DFT results

Calculations on the KSrBiB2O6 (11-2) surface [P21/m, monoclinic] (against: Si) with r2SCAN+rVV10 yield a semilocal ionisation energy of 4.74 eV and a semilocal electron affinity of 1.42 eV. With r²SCAN, we obtain for the (130) facet of barium zincate (BaZnO2) [Cmcm, orthorhombic] an adsorption energy of whole H2 in r2SCAN of -0.17 eV. Calculations on Al2InBeAsSe4 [P1, triclinic] with r²SCAN yield an energy of formation of -0.82 eV/atom. With r²SCAN, we obtain for BaCoN [Pnma] a volume of 20.7 Å³/atom. With r²SCAN, we obtain for Co2Fe3Si3 [P63/mcm, hexagonal] a largest atomic moment of 2.25 μB, a magnetisation of 0.96 T, a size of the spin polarisation at Fermi level of 38 % and a lead of parallel spins over the best other order of 33 meV per magnetic atom. With band alignment (HSE06, as a correction to r2SCAN+rVV10), we obtain for the PrCs2Te2I (01-12) surface [P-3m1, trigonal] (against: GaAs) (remark: 4f levels left out) a barrier for electrons from GaAs by HSE06 at the most stable face of 1.33 eV, a barrier for holes from GaAs by HSE06 at the most stable face of -0.54 eV and a limiting barrier from GaAs by HSE06 of -0.54 eV. Calculations on CsB4CN3 [P63/mmc, hexagonal] with r²SCAN yield a net moment of 0.00 μB/atom. With r2SCAN+rVV10, we obtain for Al2In2PtPd7 [Pm, monoclinic] a volume of 15.3 Å³/atom. Calculations on Hf2Sc3B4N3 [P63mc, hexagonal] with PBEsol yield a shear modulus of 198 GPa and a Young's modulus of 463 GPa. With r²SCAN, we obtain for Co2Ta2GeSi [P-4m2, tetragonal] a volume of 14.8 Å³/atom. Calculations on Bi3YO6 [Im-3m, cubic] with r²SCAN yield a shear modulus of 37 GPa and a Young's modulus of 100 GPa. Calculations on Ni3Sb2S2 [C2/m, monoclinic] with r²SCAN yield a shear modulus of 25 GPa and a Young's modulus of 66 GPa. With HSE06, we obtain for Zn2CaN2 [P-3m1, trigonal] a net moment of 0.00 μB/atom. With r2SCAN+rVV10, we obtain for the Sr3BSbN2 (211) surface [Pm-3m, cubic] a surface energy of 1.45 J/m2. With HSE06+D3, we obtain for ZnScAsS [R3m, rhombohedral] a calculated least direct gap of 1.53 eV, a calculated band gap with spin-orbit coupling of 0.28 eV, a density of 4.50 g/cm³ and an energy above competing phases of 62 meV/atom. Calculations on the (100) surface of LaPt12 [I4/mmm] with r²SCAN yield a surface energy of 1.56 J/m2.